Computed values

[r²SCAN] tetragonal Zn2CdMgS4 in I-42m, -0.75% strain applied along the [110] axis: cell length a = 5.529 Å, lattice parameter c = 11.31 Å, crystal density = 3.800 g/cc, nearest-neighbor distance averaged over all atoms = 2.382 Å, shortest Zn nearest-neighbour distance = 2.349 Å, maximum first-shell Zn–neighbour separation r_max = 2.353 Å